First-principles data

crystal  symmetry  system  functional  on-site IFC of Al (softest axis) [eV/Å²]  middle eigenvalue of the on-site force-constant matrix of Al [eV/Å²]  on-site spring constant k_max of aluminum in the direction of greatest stiffness [eV/Å²]
4H-SiC  P63mc  Al on C's site, 4H polytype, hexagonal (h) C site, charge +3, 2 unpaired electrons, Al relaxed off the site, like an interstitial beside a vacancy  DFT-r2SCAN  13.3  22.0  22.0